Calculations on L12 AuCu₃ (#221) with PBE yield a density of 11.96 g/cm³, a mean distance to the nearest neighbour of 2.670 Å, a lattice constant a of 3.776 Å and a mean distance from the Au site to its 12 nearest neighbours of 2.670 Å. In the lab, it shows a = 3.75 Å (L1_2). Calculations on monoclinic CdMg₃O₆Zn₂ (#8) with PBEsol yield a shortest distance from Mg to its first shell of neighbours of 1.936 Å and a longest distance from Mg to its first shell of neighbours of 2.003 Å.